HSE06 gives Sc3AlN4 in Pm-3m a calculated E_g of 1.45 eV.
HISS gives HgSn₄SeTe₄ in No. 107 (cell parameters taken from PbSn₄SeTe₄) a calculated E_g of 0.00 eV.
HISS predicts that layered LiNbO₂ has a calculated E_g of 2.75 eV.
rVV10 gives MgWS₄ in No. 15 a calculated E_g of 0.58 eV.
HISS gives Ta3Mn3Ir3Al2Tl in Imm2 (-2.25% biaxial strain in the (001) plane) a calculated E_g of 1.29 eV.
r2SCAN+SOC predicts that Nb4WMo in P-3m1 has a calculated E_g of 0.00 eV.
HSE06 predicts that La₅Si in No. 65 has a calculated E_g of 0.00 eV.
HSE06 gives Ba2AlNbO6 in Fm-3m a calculated E_g of 4.50 eV.
r2SCAN gives ordered W₀.₂₅Mo₀.₇₅N in No. 25 a calculated E_g of 0.00 eV.
revPBE0 gives MnCoF₆ in No. 148 (remark: not the ground state) a calculated E_g of 3.03 eV.
MS-B86bl predicts that NbSn₂S₂Se₄ in No. 156 has a calculated E_g of 0.00 eV.
LDA predicts that rock-salt SrO in No. 225 ((001) biaxial strain, ε_∥ = +1.6%, ε_⊥ = 0) has a calculated E_g of 3.07 eV. Measurements on unstrained SrO (Fm-3m) find a band gap of 5.8 eV.
PBEsol gives Mg₂Sc₃AlO₈ in No. 166 a calculated E_g of 4.19 eV.
revTPSS predicts that Ru2Al3 in I4/mmm has a calculated E_g of 0.00 eV.
r2SCAN gives CaYCo2Ge2 in P-3m1 (remark: doubtful: it relaxed to a cell whose proportions differ from the given one's by over 8%) a calculated E_g of 0.00 eV.
PBEsol+U predicts that ScAuO2 in R-3m has a calculated E_g of 1.74 eV.
DSH predicts that CaPdBi2O6 in R3 has a calculated E_g of 2.91 eV.
rev-vdW-DF2 gives GeTiO4 in P21/c (on the lattice of GeSiO4) a calculated E_g of 2.11 eV.
HSE06 predicts that CaAg2As2 in P-3m1 has a calculated E_g of 0.00 eV.
HSE06 predicts that Nb₄N₄SO₃ in No. 1 has a calculated E_g of 1.99 eV.
r2SCANh gives SrAlSiN₃ in No. 4 a calculated E_g of 4.57 eV.
HSE06 predicts that Ge6SiC in P3m1 has a calculated E_g of 0.00 eV.
HSE06 gives ScW in No. 129 (cell parameters taken from TiW) a calculated E_g of 0.00 eV.
HSE06 gives Li6SbAs in P4/nmm (2 + 2 superlattice) a calculated E_g of 1.45 eV.
HISS predicts that Cr7Ge in Pm-3 (+0.5% biaxial strain in the (001) plane) has a calculated E_g of 0.00 eV.
DD-PBE0 predicts that tetragonal SrMoO₄ has a calculated E_g of 6.37 eV.
rVV10 gives AsNO in No. 9 (cell parameters taken from PNO) a calculated E_g of 1.96 eV.
HSE06+D3(BJ) predicts that InGaSe2 in R3m has a calculated E_g of 1.32 eV.
r2SCAN predicts that Mg₄Mn₃RuAl₄ in No. 71 has a calculated E_g of 0.00 eV.
optB88-vdW gives hafnon (HfSiO₄) a calculated E_g of 5.37 eV. In the lab, HfSiO4 (amorphous) shows a band gap of 6.0 eV.
AM05 predicts that LiAg2Al3O6 in C2/m has a calculated E_g of 2.05 eV.
PBE0+SOC predicts that stannite Cu₂HgSiTe₄ (uniaxial strain ∥ [100]: +1.6%, transverse dimensions constant) has a calculated E_g of 1.18 eV.